First-principles data

Calculations on the initial uptake of Hf(NO3)4 with no inhibitor on TiN(111) having a complete layer of O at the next N positions with H on one O in three, as against amorphous SiO2 with 4.1 OH/nm² (precursor pressure of 10 Pa) with transition-state theory on optB88-vdW//r²SCAN+rVV10 (no better than guessing on published processes) (remark: r2SCAN+rVV10 missed its lab check on sticking probabilities; first steps on ideal surfaces, not a film's selectivity; one patch of a glass that a learned potential made; the limits are for a further step that takes 1 s or no time; the slab has a lower form; this approach missed its lab check on selectivity; uptake on oxidised TiN is rough) yield a lower bound of log10 of the oxidized-TiN-to-SiO2 uptake-rate ratio at 150 °C of 0.0 and an upper estimate of the log10 relative uptake rate, surface-oxidized TiN versus SiO2, at 150 °C of 1.5.